DFT results

According to LAK on r²SCAN geometries, a Ga atom (neighbours O at 1.79, 1.84 and 1.84 Å; nearest metal Ga at 3.01 Å; 2.02 Å from the defect) with the most spin in its sphere at an O vacancy holding one H (charge 0; as H on metal; the missing O was bonded to 1 In, 1 Ga and 2 Zn; nearest metals Ga at 2.0 Å, In at 2.1 Å, Zn at 2.1 Å, Ga at 2.9 Å and Zn at 3.3 Å) in amorphous InGaZnO4 (cooled at 3 K/ps) (remark: a learned potential made the glass; this form is never the stable one in HSE06) has a s-channel spin population in the atom's projector augmented-wave sphere of 0.066 electrons, a p-electron spin moment of the atom within its PAW sphere of 0.089 electrons and a d-orbital spin population in the atom's PAW sphere of 0.009 electrons.